Crystal, Symmetry, System, Theory, Remark, Result, experiment
Gd2CN2O2, "P-3m1, no. 164", -, HSE06+BSE, doubtful, binding energy of the first direct exciton 0.679 eV; n(589 nm) with excitonic effects 2.058, -
COSe, "R3m, no. 160", at 4 GPa, HSE06+BSE, -, binding energy of the first direct exciton 1.879 eV; first bright exciton energy EX 2.928 eV; n(589 nm) with excitonic effects 2.138, -
BN, "P-6m2, no. 187", +2% uniaxial strain along [1-100], HSE06+BSE, -, binding energy of the first direct exciton 0.650 eV; first bright exciton energy EX 5.050 eV; n(589 nm) with excitonic effects 2.191, "unstrained BN (hBN, P63/mmc): exciton binding energy 149 meV (single crystal, optical absorption and cathodoluminescence); unstrained BN (zincblende, F-43m): refractive index 2.117 (nominally at 540-590 nm)"
La2TaNbO8, "P2, no. 3", -, G0W0+BSE, doubtful, binding energy of the first direct exciton 0.939 eV; n(589 nm) with excitonic effects 2.171, -